When one He atom in SiO<sub>2</sub> glass (energetically preferred site in one glass model, centered 3.03 Å from the nearest atom of the unperturbed network, closest approach He–O at 3.04 Å) is calculated with r2SCAN on r2SCAN+rVV10 geometries (remark: not checked against measurements; a learned potential made the glass), the E<sub>sol</sub> (vs. free gas, < 0 if bound) is 0.00 eV.